Calculated properties

We ran r²SCAN+rVV10 with HSE06 band edges on MgAl₂Se₄/HgI₂ bilayer and found that its E_c(top layer) - E_c(bottom layer) is 0.631 eV.